Q: What does transition-state theory on r2SCAN+rVV10 give for the reaction O-[C3H9Si]* + HfI4 → O-HfI3* + [C3H9Si]I at a full inhibitor layer of (dimethylamino)trimethylsilane (bound by SiMe3(NMe2) + H* → SiC3H9* + C2H7N; 2.5 per nm²), less one molecule per cell, on a-HfO2 with an OH site density of 6.7 sites/nm² (supercell area 1.19 nm², p_gas = 10 Pa) (remark: not checked against measurements; one patch of a glass that a learned potential made; with estimated vibrations)?
A: The log10 of the net rate per site in s⁻¹, ignoring competing reactions (250 °C) is -2.2 and the log10 of the net rate per site in s⁻¹, ignoring competing reactions (350 °C) is -2.1.